First-principles data

[TiO(OH)4]2- + C6H6O3 = [TiO(C6H5O3)(OH)3]2- + H2O (aqueous), ligand, in any protonation state: maltolate by LC-ωPBE-D3(BJ)/SMD//B3LYP-D4 with no outer waters (remark: not checked against measurements, and ωB97M-V/SMD's mean absolute error on binding constants is 9.3 log units) → common logarithm of the reaction equilibrium constant at 25 °C 4.9